r2SCAN gives monoclinic Al₂Ni₃Co (space group P2/m) a ΔHf of -0.42 eV atom⁻¹.
HSE06 gives rhombohedral HgCd₄SSe₄ (space group R3m) (biaxial ε∥ = +0.8%, (0001) plane) a theoretical minimum direct band gap of 0.947 eV, an energy relative to the unstrained structure of 1.017 meV/atom and an average of the two in-plane principal stresses (tension taken as positive) of 0.715 GPa.
TASK gives PbB2ZrS3O3 (space group P1) an electron effective mass of 1.25 m₀.
HSE06 gives monoclinic NbCa₅O₆ (space group C2/m) an atomic volume of 13.1 Å³ per atom.